Simulation summary

Pb7SSe4Te2 in Fmm2, In_Pb defect (site 3 of 7), 1 in every 14 substituted; r²SCAN; unit-cell parameter c: 44.22 Å; mean distance between the dopant and its 6 nearest neighbours: 3.152 Å; change in average atomic volume: -0.781 %
BaCu2O2 in I41/amd, Re_Cu defect, x_Re = 12.5%; HSE; unit-cell parameter c: 10.08 Å; mean distance between the dopant and its 2 nearest neighbours: 1.816 Å; change in average atomic volume: 2.374 %